Y₆BTe₅ in #12; r2SCAN+rVV10; ρλ product along the least favorable axis: 25.4 ×10⁻¹⁶ Ω m²
ZnCu₅ in #12; r2SCAN; ρλ product along the least favorable axis: 7.84 ×10⁻¹⁶ Ω m²
GaAu₆Ba in #166; r2SCAN; ρλ product along the least favorable axis: 82.4 ×10⁻¹⁶ Ω m²
Mo₄W₄V in #69; r2SCAN; ρλ product along the least favorable axis: 9.39 ×10⁻¹⁶ Ω m²
Hf2W2C3 in C2/m; r2SCAN; ρλ product along the least favorable axis: 18.5 ×10⁻¹⁶ Ω m²
Sn₃Pd₁₂Zr in #123; r2SCAN; ρλ product along the least favorable axis: 43.5 ×10⁻¹⁶ Ω m²
Cu2AsS3 in Cmc21; r2SCAN; ρλ product along the least favorable axis: 39.3 ×10⁻¹⁶ Ω m²
Al₂Zn₅Ag₄ in #10; r2SCAN; ρλ product along the least favorable axis: 15.1 ×10⁻¹⁶ Ω m²
Ga₅InLa₆ in #71; r2SCAN; ρλ product along the least favorable axis: 28.7 ×10⁻¹⁶ Ω m²
PtRh₆Ru₂ in #12; r2SCAN; ρλ product along the least favorable axis: 6.77 ×10⁻¹⁶ Ω m²
V₂PtS₆ in #12; r2SCAN+rVV10; ρλ product along the least favorable axis: 157 ×10⁻¹⁶ Ω m²
Co8Cu in I4/mmm; r2SCAN; ρλ product along the least favorable axis: 8.26 ×10⁻¹⁶ Ω m²; spin polarization P of the electric current: 59 %
La6P2Se3S in C2/m; r2SCAN+rVV10; ρλ product along the least favorable axis: 26.0 ×10⁻¹⁶ Ω m²
IrMgSi₂ in #63; r2SCAN; ρλ product along the least favorable axis: 23.3 ×10⁻¹⁶ Ω m²
Cu₂YP₂ in #164; r2SCAN; ρλ product along the least favorable axis: 12.9 ×10⁻¹⁶ Ω m²
Co2AlB2 in Cmmm; r2SCAN; ρλ product along the least favorable axis: 28.6 ×10⁻¹⁶ Ω m²